Calculated properties

## rock-salt AlAs (space group Fm-3m), (001) surface, 13.1 Å film
PBEsol results
remark: doubtful
DOS within ~0.2 eV of E_F: 0.400 states/eV per atom

## chalcopyrite BeSiAs₂
PBE0@PBE results
calculated largest gap near E_F: 2.257 eV
calculated ε(lowest unoccupied) − ε(highest occupied): 2.257 eV

## Pb2SnS3 (space group P21/m)
PBE results
lattice parameter a: 7.313 Å
cell length b: 4.210 Å
length of lattice vector c: 10.32 Å
volumetric mass density: 6.576 g/cm^3
mean nearest-neighbour (NN) spacing: 2.890 Å
β (conventional cell): 90.19 degrees

## MoW3S4Te4, sheet
PET-MAD-S 1.6 (machine-learned potential) results
formation energy from the elements: -0.5 eV per atom

## ordered Sn₀.₂₅Ge₀.₇₅Se₀.₅S₀.₅ (space group Pm)
r²SCAN results
remark: doubtful: it includes the strain energy of another functional's geometry
formation energy from the elements: -0.2 eV per atom

## α-wolfram (3 1 1) surface, d_slab = 6.7 Å
PBE results
calculated band-gap energy: 0.0 eV
measured: bulk W (Im-3m): band gap 0 eV (a metal, no gap)

## C15 ZrFe2 (space group Fd-3m), neutral Fe vacancy, 24-atom cell
PBE results
average nearest-neighbor outward relaxation at the defect site: -0.012 Å
largest atomic shift in the host crystal: 0.022 Å

## InN (indium mononitride) (space group F4̄3m), (1 1 0) slab, d_slab = 7.1 Å
PBE+D3(BJ) results
remark: doubtful: it includes the strain energy of another functional's geometry
surface energy per unit area: 1.6 J m⁻²

## WN (space group P63mc), (10-10) surface, 7.5 Å film
WC results
DOS within ~0.4 eV of E_F: 0.580 states/eV per atom

## NiSi, (001) film, about 8 Å thick
r2SCAN+SOC results
DOS within ~0.2 eV of E_F: 0.401 states/eV per atom

## PtSSe (space group P2₁/m), nanosheet, 2L
PBE+D3(BJ) results
energy of cleavage: 0.6 J m⁻²

## AgTcO₄ (silver pertechnetate) (space group I4₁/a), neutral vacant Ag site (VAg), cell size N_atoms = 24
LDA results
average nearest-neighbor outward relaxation at the defect site: 0.060 Å
largest atomic shift in the host crystal: 0.085 Å

## β-InGaO₃ (1 0 0) surface, d_slab = 19.1 Å
HSE06@PBE results
electron affinity: 4.6 eV

## Pd (space group Fm-3m), Pt substituting for Pd, 1 in 27
optB88-vdW results
remark: doubtful: it includes the strain energy of another functional's geometry
substitution energy: -0.1 eV

## L10 NiPt (space group P4/mmm), (110) surface, 7.6 Å film
WC results
E_vac − E_F: 5.3 eV

## ordered BiSbSe₁.₅Te₁.₅ (space group C2/m)
PBE+D3(BJ) results
average volume per atom: 30 Å^3/atom

## fcc La (space group Fm-3m), (001) surface, 20.6 Å film
PET-OMAD-S (machine-learned potential) results
surface energy per unit area: 0.6 J m⁻²

## chalcopyrite NaPN₂, P-site Si (SiP), 1/8 substitution
MACE-MPA-0 (machine-learned potential) results
substitution energy: -1.3 eV

## ordered NiGe₀.₅Si₀.₅ (0 1 0) surface (space group Pmn2₁), d_slab = 5.3 Å
PBE results
remark: doubtful: it includes the strain energy of another functional's geometry
surface energy per unit area: 1.5 J m⁻²

## CeRhAs (0 1 0) surface (space group Pnma), d_slab = 4.3 Å
LDA results
electron affinity: 4.0 eV

## CsI₃ (caesium triiodide) (space group Pnma), (0 1 0) slab, d_slab = 6.8 Å
SCAN results
electron affinity: 3.8 eV

## La₂Ni₂I (112̄0) surface (space group P6̄m2), d_slab = 4.1 Å
LDA results
surface energy per unit area: 1.1 J m⁻²

## ordered W₀.₅Mo₀.₅S₁.₅Se₀.₅ (space group P3m1)
GFN1-xTB (tight binding) results
remark: doubtful: it relaxed to a cell whose proportions differ from the given one's by over 8%
calculated ε(lowest unoccupied) − ε(highest occupied): 0.166 eV

## ordered Cd₀.₅Hg₀.₅S (space group R3m), S-site P (PS) (next to 3 Cd and 1 Hg), 1/14 substitution
r²SCAN results
lattice parameter a: 4.176 Å
length of lattice vector c: 20.47 Å
average distance from the dopant site to its 4 nearest neighbors: 2.481 Å
volume change per atom: -0.168 %